Al7BN8 in #8, interstitial oxygen atom, an ordered alloy by r2SCAN with HSE06 band edges (remark: a lower state may be missing; the guest may have taken a host atom's site) → zero-phonon line energy E_ZPL for capture of an electron by the defect with charge +1 3.18 eV, lattice reorganization energy λ (e⁻ capture, initial q = +1) 1.20 eV, mean phonon energy E_ph for capture of an electron by the +1 charge state 91 meV, lower limit on the Huang–Rhys factor for electron capture by a center of charge +1 13.2, configuration-coordinate crossing-point barrier for electron capture by the +1 charge state 0.82 eV, FWHM at 300 K of the luminescence from electron capture by a centre of charge +1 0.80 eV